Simulation summary

| crystal | system | method | remark | Ru 3d5/2 BE shift from the substrate signal [eV] | Ru 3d5/2 CLS in the initial-state approximation, relative to the substrate peak [eV] | screening component of the substrate-referenced ruthenium 3d5/2 binding-energy shift [eV] |
|---|---|---|---|---|---|---|
| bare RuAl(110) | surface Ru atom (bonded to 6 Al and 4 Ru, and to C of the adsorbate; 0.1 Å above the adsorbate-free surface's top heavy atom; one of 2 alike) beside intact adsorbed CoCp(CO)2, coverage 1.00 per nm² | r2SCAN ΔSCF on r2SCAN+rVV10 geometries | its lab check passed, but had no case like this | 0.45 | 0.41 | 0.04 |